DFT results

PET-OMAD-S (machine-learned potential) gives MoPtCu (space group P-6m2) (remark: without LO-TO splitting) a highest Γ-point phonon frequency of 263 cm⁻¹.
DFT-PBEsol gives Li3SbSe4 (space group I-42m, #121) (remark: without LO-TO splitting) a highest Γ-point phonon frequency of 372 cm⁻¹.
DFT-PBEsol predicts that WIr2Cu (space group I4/mmm, #139) (remark: without LO-TO splitting) has a highest Γ-point phonon frequency of 215 cm⁻¹.
DFT-r2SCAN predicts that Cs2GaCl5 (space group I4mm, #107) (on the lattice of Cs2InCl5) (remark: without LO-TO splitting) has a highest Γ-point phonon frequency of 342 cm⁻¹.
HISS predicts that Fr2BaSrF6 (space group Fm-3m, #225) (+2% biaxial strain in the (111) plane) (remark: without LO-TO splitting) has a highest Γ-point phonon frequency of 417 cm⁻¹.
DFT-r2SCAN gives BeZn4S3Te2 (space group R3m, #160) (+1% biaxial strain in the (10-10) plane) (remark: without LO-TO splitting) a highest Γ-point phonon frequency of 501 cm⁻¹.
PET-OMAD-S (machine-learned potential) gives Ca4MgSe5 (space group R-3m, #166) (remark: without LO-TO splitting) a highest Γ-point phonon frequency of 282 cm⁻¹.
DFT-PBEsol gives ZrTiTa4Mo6 (space group C2/m, #12) (remark: without LO-TO splitting) a highest Γ-point phonon frequency of 255 cm⁻¹.
PET-MAD-S 1.6+D3(BJ) (machine-learned potential) gives Sr3CaSe8 (space group P2, #3) (+0.8% uniaxial strain along [001]) (remark: without LO-TO splitting) a highest Γ-point phonon frequency of 256 cm⁻¹.
PET-OMat-S (machine-learned potential) gives Zr2TaNbGe2 (space group Immm, #71) (+3% biaxial strain in the (001) plane) (remark: without LO-TO splitting) a highest Γ-point phonon frequency of 235 cm⁻¹.
DFT-r2SCAN gives Al3N2P (space group P3m1, #156) (+3% shear strain between [0001] and [11-20]) (remark: without LO-TO splitting) a highest Γ-point phonon frequency of 785 cm⁻¹.
MACE-MPA-0 (machine-learned potential) gives CrAu5 (space group P4/mmm, #123) (remark: not the ground state; without LO-TO splitting) a highest Γ-point phonon frequency of 201 cm⁻¹.